Computed values

r²SCAN+SOC gives ZrHfN2 [C2/m, No. 12] (remark: doubtful: it includes the strain energy of another functional's geometry) a formation energy of -1.9 eV per atom. DFT-PBEsol gives a neutral S vacancy (site 3 of 5) in Cd3Be3S5Se [P3m1] (36-atom cell, from the pure elements) a formation energy of 4.6 eV.